Simulation summary

crystal	space group	method	B0 [GPa]
CsRbHfWB2O9	C2, no. 5	DFT (r2SCAN)	29
BaCo2MnO6	R-3, no. 148	r2SCAN+U	120
ScW2C3	P63/mmc, no. 194	DFT (r2SCAN)	305
Hf4ZrAl3C7	P3m1, no. 156	DFT (r2SCAN)	216
Mg15Ni14O32	R32, no. 155	r2SCAN+U	170
Rb4FeCrO8	P21/m, no. 11	r2SCAN+U	29
Li5AgIn4Al2Te12	C2, no. 5	DFT (r2SCAN)	30
AuS	P21/c, no. 14	r2SCAN+rVV10	57
eta-Mn3N2	I4/mmm	DFT (r2SCAN)	138
PaMgCAs	P4/nmm	DFT (r2SCAN)	77
Al4Sb3As	P-43m, no. 215	r2SCAN+rVV10	61
DyMg2Rh3	I4/mmm, no. 139	DFT (r2SCAN)	123